DFT results

Al₂₃B₅₀ [P1̄]
functional: DFT (r2SCAN)
enthalpy of formation: -0.1 eV/atom

TiHf₂N₃ [P3̄m1], (011̄2) surface plane, slab: large
functional: DFT (r2SCAN)
meta-GGA (r2SCAN) adsorption energy for *F: -2.882 eV

PbZr₂C [P6₃/mmc], neutral vacancy on the C sublattice, C-rich
functional: DFT (r2SCAN)
formation energy: 3.2 eV

P₄O₇ [P2₁/c], (201̄) surface plane
functional: r²SCAN+rVV10
surface energy: 0.2 J/m^2

GdTlNa₂Cl₆ [R3̄], (101̄1) surface plane
functional: DFT (r2SCAN)
surface energy: 0.1 J/m^2

Ga₂Cu₂Te₃S [C2]
functional: r²SCAN+rVV10
enthalpy of formation: -0.4 eV/atom

PtNd₂Na₂O₆ [C2]
functional: hybrid DFT (HSE06)
remark: 4f levels left out
theoretical electronic band gap: 3.8 eV

HgAs₂ [P3̄m1], anion: As
functional: r²SCAN+rVV10
ΔE_rxn for hydrolytic decomposition yielding AsH₃: 0.64 eV per H₂O